Simulation summary

zirconium triselenide (space group #11), using the r2SCAN-rVV10 relaxed structure by HISS => computed band gap 1.39 eV; vs expt.: optical gap = 1.25 eV (ZrSe3 type)